SiSe in P2_1/c, no. 14 was studied in r²SCAN+rVV10, where its ΔHf equals -0.33 eV atom⁻¹.

Within r²SCAN, Hg2CuPd2 in Cmmm, no. 65 is found to have a ΔHf of -0.12 eV atom⁻¹.

Within r²SCAN, TaSi2N4 in P6_3/mmc, no. 194 is found to have a ΔHf of -1.18 eV atom⁻¹.

Within r²SCAN+rVV10, VScO4 in P-1, no. 2 is found to have a ΔHf of -3.17 eV atom⁻¹.

HfBeC in P63/mmc was studied in r²SCAN, where its ΔHf equals -0.60 eV atom⁻¹.

Within r²SCAN, Rh4Ni6Ac5B10C5 in I4/mmm, no. 139 is found to have a ΔHf of -0.46 eV atom⁻¹.

Within r²SCAN, Ti2CrFeAc2Ba2O12 in I-42d, no. 122 is found to have a ΔHf of -3.19 eV atom⁻¹.

Be8Se8O33 in P1, no. 1 was studied in r²SCAN, where its ΔHf equals -1.35 eV atom⁻¹.

K5Mo4SbO16 in P-1 was studied in r²SCAN, where its ΔHf equals -2.17 eV atom⁻¹.

Within r²SCAN, VGaNa4N4 in P2_12_12, no. 18 is found to have a ΔHf of -0.55 eV atom⁻¹.

Ba35GdGe15AsO4 in Pm was studied in r²SCAN, where its ΔHf equals -0.94 eV atom⁻¹.

Tl2Si4O9 in P63/m was studied in r²SCAN, where its ΔHf equals -2.55 eV atom⁻¹.

Within r²SCAN+rVV10, LaCuTe2 in R-3m is found to have a ΔHf of -0.91 eV atom⁻¹.

Ti10O19 in P-1, no. 2 was studied in r²SCAN, where its ΔHf equals -3.30 eV atom⁻¹. As measured, Ti10O19 (phase not stated) has a formation enthalpy of -8967.7 kJ/mol (298 K).

Within r²SCAN+rVV10, SbB3N3F3 in P2_1, no. 4 is found to have a ΔHf of -1.82 eV atom⁻¹.

Within r²SCAN, Sn4CuPt2 in R-3m, no. 166 is found to have a ΔHf of -0.36 eV atom⁻¹.

ZnLi2GeSe2S2 in C2, no. 5 was studied in r²SCAN+rVV10, where its ΔHf equals -0.96 eV atom⁻¹.

Within r²SCAN, AlMn3B4 in Pmmm, no. 47 is found to have a ΔHf of -0.39 eV atom⁻¹.

Within r²SCAN, Au3Pd6H in Pmmn, no. 59 is found to have a ΔHf of -0.04 eV atom⁻¹.

Hf6TiN8 in P63mc was studied in r²SCAN, where its ΔHf equals -1.75 eV atom⁻¹.

Na2ScGaSe4 in P2/m was studied in HSE06, where its ΔHf equals -1.35 eV atom⁻¹.

Cu3AcO4 in Pm-3n, no. 223 was studied in r²SCAN, where its ΔHf equals -1.51 eV atom⁻¹.

Within r²SCAN+rVV10, In2S in P6_3/mmc, no. 194 is found to have a ΔHf of -0.35 eV atom⁻¹.

Within r²SCAN+rVV10, SnGe3Se8O24 in P2_1/c, no. 14 is found to have a ΔHf of -1.18 eV atom⁻¹.